Q: What does PBEsol on HSE06 geometries give for a carbon-for-nitrogen substitution paired with a boron-site vacancy ($\mathrm{C_{N}}$–$\mathrm{V_{B}}$) in boron nitride (BN) [F$\bar{4}$3m, no. 216] (charge 0, spin 1, about C3v symmetry, nucleus: B with 4 N at 1.53 to 1.58 Å, 1.53 Å from the atom with the most spin, mean of 3 alike)?
A: The isotropic ¹¹B hyperfine coupling constant is -5.74 MHz, the dipolar hyperfine coupling T of ¹¹B (A∥ = a$_{iso}$ + 2T) is 0.97 MHz and the net unpaired spin inside the atomic Voronoi polyhedron is -0.001 electrons.